DFT results

Calculations on Li7NbO6 [R3, no. 146] with DD-RSH-CAM with spin-orbit coupling yield a calculated bandgap of 7.3 eV.
With r2SCAN meta-GGA, we obtain for the (01-1) surface of Mg7In8ReF40 [P-1] a surface formation energy of 0.4 J/m^2.
Calculations on kagome-staircase Ni3V2O8 with r2SCAN meta-GGA yield a D_calc of 4.93 g/cc, a formation energy ΔEcp relative to the most competing phases of -24 meV per atom and an atomisation energy per atom of 5.51 eV per atom. Experimentally, it has a density of 4.86 g/cm³ (powder, X-ray density, X-ray and neutron diffraction).
Calculations on Tc3Mn4Ga2 [P-1, no. 2] with r2SCAN meta-GGA yield a net magnetic moment μ of 0.0 μB/atom.